Q: What does optB88-vdW//rev-vdW-DF2 give for CH2NH(a) → CH2(a) + NH(a), TiN(100), N/Ti termination (remark: not checked against measurements)?
A: The Δ_rE for separately adsorbed species is 1.11 eV.

Task: estimate the r2SCAN+rVV10 result for a shorted capacitor of polar (Pca21) HfO2 (001) between Rh(111) electrodes (8 cation planes thick, fcc Rh strained to fit the film, abrupt single-domain model, polarization counted from cubic fluorite, planes counted from the interface that the polarization points away from) (remark: not checked against measurements; the electrode is strained by up to 5.8%).
Answer: DOS at the Fermi level in cation layer 7 0.0060 per eV per cation and DOS at the Fermi level in cation layer 8 0.084 per eV per cation

Q: What does r2SCAN-D4//ωB97X-D3(BJ) give for gaseous GaF2(NH2) (name: amidodifluorogallium) (remark: this method's mean absolute error is over its lab check's limit)?
A: The vertical ionization potential is 10.69 eV.

Task: estimate the a collision-limit estimate on CCSD(T)//PBE0-D3(BJ) result for the gas-phase reaction WOF4(NCMe) → WOF4 + MeCN (NCMe: acetonitrile) (remark: not checked against measurements).
Answer: upper-bound log10 k(p→∞) at 200 °C, with k in s⁻¹ 7.8, upper-bound log10 k(p→∞) at 300 °C, with k in s⁻¹ 9.3 and upper-bound log10 k(p→∞) at 400 °C, with k in s⁻¹ 10.4

Q: What does rev-vdW-DF2 give for the band of the rock of NH2 bonded to Si (mixed with the bend of NH bonded to two Si; 7 modes per cell) at the reacting site before the step N-MoF5* + NH3 → N-MoF4(NH2)* + HF (earlier: MoF6 binds at N-H and loses F as HF; one surface proton had also moved) on β-Si3N4(0001) with 6.0 NH2/nm² and 6.0 NH/nm² (1.5 nm² cell) (remark: not checked against measurements; less sure, as it couples to atoms that were held)?
A: The I_IR per cell (E ⊥ surface) is 19 km/mol.

Task: estimate the r2SCAN+rVV10//rev-vdW-DF2 result for the reaction (Cp)* → cyclo[CCHCHCHCH]* + H* on Si-terminated CoSi2(111) precovered with 2.0 Co(Cp) per nm² (1.49 nm² cell) (remark: the same calculation in rev-vdW-DF2 missed its lab check on clean surfaces' barriers).
Answer: activation energy (E_a) relative to the adsorbed reactant state 0.32 eV and E_a,rev (from separately adsorbed products) 0.77 eV

Q: What does LAK on r2SCAN geometries give for an O atom (bonded to 2 Ga and 1 Zn; 3.58 Å from the defect) at interstitial H (charge -1; as a hydroxyl; nearest metals Zn at 2.3 Å, Ga at 2.3 Å, In at 2.5 Å, Ga at 2.8 Å and In at 2.8 Å) in amorphous InGaZnO4 (cooled at 3 K/ps) (remark: such values missed their lab check; a learned potential made the glass; it may ionize in a larger cell; metals trap two of the electrons, and in HSE06 such forms are almost never as stable as charge +1)?
A: The oxygen-17 quadrupolar coupling C_Q is 5.28 MHz.

Task: estimate the r2SCAN+rVV10 result for Ge-doped monoclinic ZrO2 (space group P21/c), 12.5% of cation sites, with the dopants filling adjacent cation planes one after another normal to the b axis of the polar phase (stress-free, Zr28Ge4O64 cell) (remark: the monoclinic phase is strongly distorted).
Answer: monoclinic angle 98.3 degrees and average volume per cation 34.51 Å³

Task: estimate the HSE06 on r2SCAN geometries result for the (111) coherent twin boundary in cubic zinc telluride (ZnTe) (space group #216) (a rotation twin, under 3% compressive strain along the plane's normal, counting the work against that constant stress) (remark: not checked against measurements).
Answer: fault energy per unit area 12.9 mJ/m²

Task: estimate the scalar-relativistic ωB97M-V result for a free pair of neutral zinc and tungsten atoms (lowest electronic state found, relative to the separate atoms) (remark: not checked against measurements).
Answer: interaction energy at a separation of 0.8 Å 436.0 eV and interaction energy at a separation of 0.9 Å 261.1 eV

Q: What does ωB97X-D3(BJ) give for a ligand-exchange intermediate for NbF5(g) + TiCl4(g) → NbClF4(g) + TiCl3F(g) (singlet, with both the old and the new bonds)?
A: The titanium–fluorine distance for the bond that the reaction forms is 2.09 Å and the Ti-F Mayer bond order (bond formed by the reaction) is 0.30.

Q: What does r2SCAN+rVV10 give for Cr-doped wurtzite AlN with Cr on 8.33% of cation sites (stress-free, one quasi-random Al44Cr4N48 cell) (remark: not checked against measurements)?
A: The lattice constant a is 3.126 Å and the cell parameter c is 4.953 Å.

Task: estimate the RPBE//rev-vdW-DF2 result for the reaction ZrCl* + H* → Zr* + HCl* on Si-terminated ZrSi2(021) (axes c < a < b) (remark: this method puts whole depositions too far uphill).
Answer: Δ_rE for separately adsorbed species 2.73 eV

Task: estimate the PBEsol ΔSCF on r2SCAN+rVV10 geometries result for an O atom (in a molecule with no bond to the surface; bonded to H and C; accepting 2 H bonds from O, donating an H bond to O) of intact adsorbed iPrOH on hydroxylated (0001) surface of α-Al2O3 with a bridging OH density of 15.3 nm⁻² (coverage 0.73 per nm²) (remark: not checked against measurements).
Answer: core-level O 1s binding-energy shift (relative to O bonded to H and C in gaseous iPrOH) -1.97 eV

Task: estimate the PBEsol ΔSCF on r2SCAN+rVV10 geometries result for a Si atom (bonded to 2 H and 2 N, and to 2 Ru of the surface) of intact adsorbed SiH2(NMe2)2 on clean RuAl(110) (coverage 1.00 per nm²) (remark: not checked against measurements; at best metastable, as a reacted form is lower).
Answer: core-level Si 2p3/2 binding-energy shift (relative to Si bonded to 2 H and 2 N in gaseous SiH2(NMe2)2, after adding the adsorbate-free surface's work function) -1.48 eV

Task: estimate the HSE06 on r2SCAN geometries result for amorphous InGaZnO_x (In/Ga/Zn molar ratio 3/1/2) (defect-free) (remark: such values missed their lab check; a learned potential made the glass).
Answer: average magnitude of the ¹⁷O quadrupole coupling constant C_Q (mean of 7 melt-quenched structures) 3.38 MHz, site-averaged absolute NQCC (C_Q) of O-17, minimum among 7 quenched structures 3.09 MHz, ¹⁷O NMR quadrupolar coupling C_Q (mean absolute value, maximum over 7 melt-quench models) 3.65 MHz, scatter (1σ) of the mean size of the quadrupole coupling C_Q of ¹⁷O (over 7 quenched samples) 0.19 MHz, mean size of the quadrupole coupling C_Q of ⁶⁷Zn (mean over 7 quenched samples) 20.8 MHz and mean size of the quadrupole coupling C_Q of ⁶⁷Zn (lowest of 7 quenched samples) 18.6 MHz